SnSe (space group Pm-3m), on the lattice of SnTe by DFT-r2SCAN -> density of states within about 0.2 eV of the Fermi level 0.404 states/eV per atom, mean Fermi velocity 4.695 10⁵ m/s